{"formula": "Ga2Ni3Ge", "sg": "P-62m", "xc": "r2SCAN meta-GGA", "heat of formation [eV/atom]": -0.17}
{"formula": "TiY10B16O3", "sg": "P-3m1", "xc": "r2SCAN meta-GGA", "heat of formation [eV/atom]": -1.17}
{"formula": "CON2S2", "sg": "C2/c", "xc": "HSE06+D3", "heat of formation [eV/atom]": 0.07}
{"formula": "Ni3Mn2Th", "sg": "Cmmm", "xc": "r2SCAN meta-GGA", "heat of formation [eV/atom]": -0.30}
{"formula": "SnZnSiO5", "sg": "Pcca", "xc": "r2SCAN+rVV10", "heat of formation [eV/atom]": -2.19}
{"formula": "PtCuAgS2", "sg": "P-4m2", "xc": "r2SCAN+rVV10", "heat of formation [eV/atom]": -0.29}
{"formula": "troilite (ferrous sulfide)", "sg": "P-62c", "xc": "r2SCAN+rVV10", "heat of formation [eV/atom]": -0.53, "observed": "formation enthalpy = -95.1 kJ/mol, or -0.493 eV/atom (α)"}
{"formula": "Rh2Si3Bi", "sg": "P21/m", "xc": "r2SCAN meta-GGA", "heat of formation [eV/atom]": -0.48}
{"formula": "rubidium fluosilicate", "sg": "Fm-3m", "xc": "r2SCAN+rVV10", "heat of formation [eV/atom]": -3.46, "observed": "formation enthalpy = -2838 kJ/mol, or -3.268 eV/atom (single crystal, 298 K)"}
{"formula": "Sr3Lu2Fe2Nb2As2N6S", "sg": "Immm", "xc": "r2SCAN meta-GGA", "heat of formation [eV/atom]": -1.33}
{"formula": "MgCaGe2", "sg": "P21/c", "xc": "r2SCAN meta-GGA", "heat of formation [eV/atom]": -0.39}
{"formula": "GaNi3P3", "sg": "I4/mmm", "xc": "r2SCAN+rVV10", "heat of formation [eV/atom]": -0.25}